Simulation summary

At the DFT-HSE06 level, ZnTaNi2 intermetallic (P4/mmm, No. 123) (remark: doubtful) shows an average band velocity magnitude at EF of 5.257 10⁵ m/s.
At the DFT-HSE06 level, AuPTe (Cm, No. 8) (-2.4% uniaxial strain along [010]) (remark: doubtful) shows an average band velocity magnitude at EF of 7.921 10⁵ m/s.
According to DFT-PBEsol, α-Ta2C (P-3m1) (-4.5% biaxial strain in the (10-10) plane) (remark: doubtful) has an average band velocity magnitude at EF of 4.166 10⁵ m/s.
According to MVS, La2CoAg intermetallic (R-3m, No. 166) (remark: doubtful) has an average band velocity magnitude at EF of 3.586 10⁵ m/s.